Calculated properties

crystal & case & functional & remark & result \\
\hline
V_O–2H complex near the interface of a-Al$_{2}$O$_{3}$ on a-SiO$_{2}$ & 1.2 Å from interface 1 on the amorphous Al$_{2}$O$_{3}$ side & HSE06 & one site in one model; the defect moves or rebonds away from this site; this method missed its lab check & isotropic H-1 hyperfine coupling of the atom with the most spin (charge state +1) 710.0 MHz \\
interstitial H near the a-HfO$_{2}$/a-InGa$_{3}$Zn$_{2}$O$_{8}$ interface & amorphous HfO$_{2}$ layer, 3.4 Å away from interface 2, bonded to 1 oxygen when the charge is +1 and to 2 hafnium when it is -1 & HSE06 & one site in one model; this method missed its lab check & isotropic H-1 hyperfine coupling of the atom with the most spin (charge state 0) 878.1 MHz \\
interstitial H near the interface of amorphous Al2O3 on β-Ga2O3(-201) & amorphous Al$_{2}$O$_{3}$ layer, 1.2 Å away from interface 2, bonded to 1 oxygen when the charge is +1 and to 1 gallium when it is -1 & HSE06 & one site in one model; this method missed its lab check & isotropic H-1 hyperfine coupling of the atom with the most spin (charge state 0) 1111.2 MHz \\
interstitial hydrogen near the interfaces of a HfO$_{2}$/SiO$_{2}$ bilayer dielectric on Si(110) & 2.3 Å into the amorphous HfO2 from interface 3, the second interface of SiO2 with HfO2, bonded to 1 O at charge +1, bonded to 3 Hf at charge -1 & HSE06 & one site in one model; this method missed its lab check & isotropic H-1 hyperfine coupling of the atom with the most spin (charge state 0) 1306.1 MHz \\
interstitial H near the a-HfO$_{2}$/a-In$_{3}$GaZn$_{2}$O$_{8}$ interface & site in a-In$_{3}$GaZn$_{2}$O$_{8}$ at 3.0 Å from interface no. 1, bound to 1 O in the +1 state and to 1 Ga plus 1 In in the -1 state & HSE06 & one site in one model; this method missed its lab check & isotropic H-1 hyperfine coupling of the atom with the most spin (charge state 0) 1350.9 MHz \\
H interstitial near the nitrided SiO$_{2}$/4H-SiC interface on the polar faces & in a-SiO$_{2}$ at a distance of 3.5 Å from interface 1, where the 4H-SiC (0001) Si face meets nitrided SiO$_{2}$, attached to 1 O when q = +1 and 1 Si when q = -1 & HSE06 & one site in one model; this method missed its lab check & isotropic H-1 hyperfine coupling of the atom with the most spin (charge state 0) 1458.7 MHz \\
interstitial H near the interface of amorphous ZrO2 on amorphous Al2O3 & 2.7 Å into the amorphous Al2O3 from interface 1, bonded to 1 O at charge +1, bonded to 1 Al at charge -1 & HSE06 & one site in one model; this method missed its lab check & isotropic H-1 hyperfine coupling of the atom with the most spin (charge state 0) 1211.4 MHz \\
H interstitial near the Si(001) interface with Si$_{4}$O$_{5}$N$_{2}$ & amorphous Si$_{4}$O$_{5}$N$_{2}$ layer, 4.3 Å away from interface 1, bonded to 1 nitrogen when the charge is +1 and to 1 silicon when it is -1 & HSE06 & one site in one model; this method missed its lab check & isotropic H-1 hyperfine coupling of the atom with the most spin (charge state 0) 1456.9 MHz \\